Simulation summary

formula & case & method & remark & C_Q(¹⁷O) [MHz] & asymmetry η$_{Q}$ of the quadrupole coupling tensor \\
\hline
non-crystalline InGaZnO$_{4}$ & O atom (bonded to 1 In and 2 Ga; 2.45 Å from the defect) at an O vacancy holding one H (charge -1; as H on metal; the missing O was bonded to 3 In and 1 Ga; nearest metals Ga at 1.5 Å, Zn at 1.9 Å, Ga at 2.2 Å, Zn at 3.2 Å and Ga at 3.3 Å) & r2SCAN meta-GGA & such values missed their lab check; a learned potential made the glass; metals trap two of the electrons, and in HSE06 such forms are almost never as stable as charge +1 & 6.29 & 0.34 \\